Calculated properties

Task: estimate the r2SCAN result for a pair made of a titanium dopant on a hafnium site and an oxygen-site vacancy (Ti(Hf)–V(O)) in ferroelectric orthorhombic HfO2.
Answer: binding energy E_b for Ti(Hf)^× + V(O)^•• -> (Ti(Hf)–V(O))^•• (positive if bound) 0.64 eV, binding energy E_b for Ti(Hf)′ + V(O)^•• -> (Ti(Hf)–V(O))^• (positive if bound) 1.14 eV, binding energy E_b for Ti(Hf)′ + V(O)^× -> (Ti(Hf)–V(O))′ (positive if bound) 0.29 eV, binding energy E_b for Ti(Hf)′′ + V(O)^× -> (Ti(Hf)–V(O))′′ (positive if bound) 0.32 eV and binding energy E_b for Ti(Hf)′′ + V(O)′′ -> (Ti(Hf)–V(O))′′′′ (positive if bound) -0.06 eV